Cu2MgGeSe4 [I-42m] | DFT (r2SCAN) | largest eigenvalue of κ_lat (r2SCAN, phonon BTE, T = 300 K): 5.08 W m⁻¹ K⁻¹
Ca3N2 [R-3c, #167] | strained cells' levels (r2SCAN, without spin-orbit coupling) | hole deformation potential: 3.2 eV
YZr2N3 [P-3m1, #164] | DFT (r2SCAN) | spectral width of the transparent region above the lowest plasmon frequency: 0.12 eV | bandwidth of hyperbolic dispersion: 0.00 eV | C*ab: 68 | CIE L*: 91 | red–green coordinate a*: -13 | CIE b*: 67
MnIrBr6 [C2/m, #12], (110) facet | DFT (r2SCAN) | workfunction: 6.29 eV
Hf2Se3S3 [Pm, #6] | hybrid DFT (HSE06) | calculated energy gap: 1.31 eV
Sr2RhHfO6 [C2/m, #12] | DFT (r2SCAN) | magnetic moment: 0.10 μB/atom
Y3InN [Pm-3m, #221] | isotropic Eliashberg theory in r2SCAN | isotropic Eliashberg Tc: 0.0 K
CaAu6Bi2 [P3m1, #156] | r2SCAN, for the best-conducting or the mean polarisation (remark: above a zero of ε1 at 0.29 eV that is too damped to count) | energy ħω_pl of the lowest plasma resonance (highest-conductivity or mean polarisation): 11.16 eV
Li4ZnTeO6 [C2, #5] | DFT (r2SCAN) | volume per atom: 9.3 Å³/atom
Zr5Ge2Bi2 [Cmce, #64] | r2SCAN+rVV10 | bulk modulus B0: 109 GPa
TlSb3S5 [P21/c, #14] | r2SCAN+rVV10 | formation energy: -0.36 eV per atom
Ba2NiWO6 [Fm-3m, #225] | Meep, on r2SCAN+U with the gap of HSE06 | extinction ratio of the wire-grid polariser at a wavelength of 248 nm: 10.0 dB | 248 nm transmittance as a wire-grid polarizer: 62 %
Pd4Si [Cmmm, #65] | DFT (r2SCAN) | bulk modulus B0: 176 GPa [experiment: Pd4Si (amorphous): bulk modulus = 182 GPa (298 K, derived from measured elastic constants)]
BeSiSbP [Cc, #9] | Boltzmann equation in r2SCAN | coherence fraction κC/(κP + κC) at room temperature from r2SCAN BTE calculations: 0.00 % | ratio of the largest to the smallest principal lattice thermal conductivity at room temperature calculated with r2SCAN: 1.11 | κ_lat along the lowest-conductivity axis (T = 300 K, r²SCAN): 45.62 W m⁻¹ K⁻¹ | r2SCAN average phonon linewidth-to-frequency ratio at room temperature: 0.3 % | mean κ_lat at room temperature obtained by solving the phonon Boltzmann equation with r2SCAN force constants: 47.51 W m⁻¹ K⁻¹
NaIn2Ga [P4/mmm, #123], (111) facet | DFT-PBEsol | workfunction: 3.36 eV
AlB2-type ThSi2, (20-21) facet | DFT (r2SCAN) | specific surface energy: 1.03 J/m2
Sr2Ti3O8 [Cmmm, #65] | hybrid DFT (HSE06) | calculated direct band gap: 3.34 eV
Cd2SnSiP4 [I-4, #82] | Boltzmann equation in r2SCAN | coherence fraction κC/(κP + κC) at room temperature from r2SCAN BTE calculations: 0.00 % | ratio of κL in the most conductive direction to that in the least conductive at room temperature (Boltzmann transport, r²SCAN): 1.13 | smallest eigenvalue of the κL tensor at room temperature (r2SCAN-BTE): 10.94 W m⁻¹ K⁻¹ | mean relative phonon linewidth at room temperature (BTE, r2SCAN): 1.00 % | r²SCAN-calculated mean κph at room temperature: 11.9 W m⁻¹ K⁻¹
Y4C5 [Pbam, #55] | DFT (r2SCAN) | average interband ε2 from 800 to 2500 nm: 11.0 | spectrally averaged (700–1350 nm) volume-normalised absorption of a small nanosphere in water: 12.5 μm² per μm³ | spectrally averaged (400–700 nm) volume-normalised absorption of a small nanosphere in water: 21.3 μm² per μm³
Ba3Mo2O7 [I4/mmm] | PBE0 | site magnetic moment (max.): 0.96 μB | μ_0M_s: 0.00 T
Ba5YO6 [C2/m, #12] | r2SCAN, for the best-conducting or the mean polarisation | energy ħω_pl of the lowest plasma resonance (highest-conductivity or mean polarisation): 1.55 eV
Li3RhH4 [Cmcm, #63] | hybrid DFT (HSE06) | calculated energy gap: 1.02 eV
Ba2Ca2Sb2S [I4/mmm] | hybrid DFT (HSE06) | formation energy: -1.55 eV per atom
Fe8Al2Si [R-3m] | DFT (r2SCAN) | formation energy: -0.20 eV per atom